First-principles data

monoclinic In2AlCu3O6 in C2/m, No. 12 / DFT (PBE) / mean electron effective mass: 0.54 electron masses
orthorhombic TaSc2LuO7 in C222_1, No. 20 / r2SCAN meta-GGA / mean electron effective mass: 1.21 electron masses
Hf2SiGeO8 in Fmm2 / DFT (PBEsol) / mean electron effective mass: 0.73 electron masses
orthorhombic YLaO2I2 in Imma, No. 74 / vdW-DF-cx (remark: doubtful) / mean electron effective mass: 1.33 electron masses
monoclinic InCd2SbS4Br2 in Cm, No. 8 / DFT (PBE) / mean electron effective mass: 0.35 electron masses
ScInGa2O6 in R3 / r2SCAN meta-GGA / mean electron effective mass: 0.31 electron masses
tetragonal TiZrHfGeO8 in I-4, No. 82 / DFT (PBE) / mean electron effective mass: 2.43 electron masses
triclinic AlSc3Ga4O12 in P1, No. 1 / DFT (PBEsol) / mean electron effective mass: 0.36 electron masses
monoclinic ZrHf4S10 in C2/m, No. 12 / DFT-LDA (remark: doubtful) / mean electron effective mass: 0.54 electron masses
orthorhombic Sb4S3Se3 in Pmn2_1, No. 31, free-standing 2D crystal, 2-layer-thick film / PBE+D3(BJ) / mean electron effective mass: 0.24 electron masses
rhombohedral B8N4As3P in R3m, No. 160 / GFN1-xTB (tight binding) (remark: doubtful: the gap is so narrow that the bands may be inverted) / mean electron effective mass: 0.42 electron masses
orthorhombic GaAlIn2P3As in Amm2, No. 38 / WC / mean electron effective mass: 0.09 electron masses
trigonal ZnMgSe2 in P3m1, No. 156 / PBEsol+D3(BJ) / mean electron effective mass: 0.12 electron masses
monoclinic AlIn2As3 in Pm, No. 6 / r²SCAN+D3(BJ) / mean electron effective mass: 0.06 electron masses
rhombohedral InTe in R3m, No. 160, free-standing 2D crystal, thickness 1 layer / PBEsol+D3(BJ) / mean electron effective mass: 0.14 electron masses
tetragonal ZrHfGe2O8 in P422, No. 89 / PBEsol+U / mean electron effective mass: 1.07 electron masses
tetragonal Ba6SiGeO10 in I-42m, No. 121 / DFT (PBEsol) / mean electron effective mass: 0.47 electron masses
monoclinic TiGe2O6 in C2/c, No. 15 / DFT (PBEsol) / mean electron effective mass: 1.56 electron masses
trigonal W2MoO9 in P-3m1, No. 164 / DFT (PBE) (remark: doubtful) / mean electron effective mass: 0.22 electron masses
Cd2Zn8S8TeSe in Pm / DFT-LDA / mean electron effective mass: 0.12 electron masses
monoclinic W2S3Se in Cm, No. 8, free-standing 2D crystal, 2-layer-thick film / PBE+D3(BJ) (remark: doubtful) / mean electron effective mass: 0.53 electron masses
triclinic Pb10S8TeSe in P-1, No. 2 / DFT (PBE) (remark: doubtful) / mean electron effective mass: 0.15 electron masses
InGaAlAs3 in Pm / revPBE+D3(BJ) / mean electron effective mass: 0.04 electron masses
triclinic NbTaY2O8 in P-1, No. 2 / DFT (PBEsol) / mean electron effective mass: 0.66 electron masses